DFT results

r²SCAN+rVV10 run on a-InGaZnO4 (6.9 OH/nm²), C atom (in C5H8InO3; bonded to O and 2 C; one of 2 alike) of the adsorbed product of the step O-In(acac)2* + H2O → O-In(OH)(acac)* + Hacac (earlier: In(acac)3 binds at O-H and loses acac as Hacac), θ = 0.86 nm⁻² (remark: one small patch, and a learned potential made the glass; the surface is metastable, as it has a lower form; the product may have lower forms) finished: Δz above the uppermost heavy atom of the adsorbate-free surface = 1.5 Å
r²SCAN+rVV10 run on bare MgO(100) surface, Cl atom (bonded to Si, and to Mg of the surface; Cl-Si 2.29 Å, Cl-surface Mg 2.49 Å; one of 2 alike) of intact adsorbed SiHCl3, θ = 0.71 nm⁻² (remark: a bond of the surface opens) finished: Δz above the uppermost heavy atom of the adsorbate-free surface = 2.6 Å
r²SCAN+rVV10 run on bare InP(110) surface, F atom (in F5W; bonded to W; F-W 1.88 Å) of the adsorbed product of the step WF6 → WF5* + F*, θ = 0.68 nm⁻² (remark: the product may have lower forms) finished: Δz above the uppermost heavy atom of the adsorbate-free surface = 3.0 Å
r²SCAN+rVV10 run on p(2×2) asymmetric-dimer reconstruction of clean Si(100), O atom (in O4Ru; bonded to Ru, and to Si of the surface; O-Ru 2.04 Å, O-surface Si 1.60 Å; one of 2 alike) of reacted RuO4 (inserted into a surface Si-Si bond), θ = 0.85 nm⁻² (remark: other products may be lower) finished: Δz above the uppermost heavy atom of the adsorbate-free surface = 1.3 Å
r²SCAN+rVV10 run on bare AlN(10-10) surface, Hf atom (in C9H17HfN2; bonded to 2 N and 5 C, and to 2 N of the surface) of reacted HfCp(NMe2)3 (split into C9H17HfN2 (on Al and N) and C2H6N (on Al)), θ = 0.59 nm⁻² (remark: other products may be lower) finished: Δz above the uppermost heavy atom of the adsorbate-free surface = 1.8 Å
r²SCAN+rVV10 run on adsorbate-free β-Si3N4(0001), F atom (in F2S; bonded to S; F-S 1.54 Å) of reacted SF6 (split into F2S (on N) and 4 × F (on Si)), θ = 0.67 nm⁻² (remark: the surface is metastable, as it has a lower form; other products may be lower) finished: Δz above the uppermost heavy atom of the adsorbate-free surface = 2.2 Å